Computed values

crystal & symmetry & theory & W$_{ad}$ on GaN(10$\bar{1}$0) (r2SCAN) [J/m2] \\
\hline
tetragonal ditantalum silicide & I4/mcm & r2SCAN meta-GGA & 2.72 \\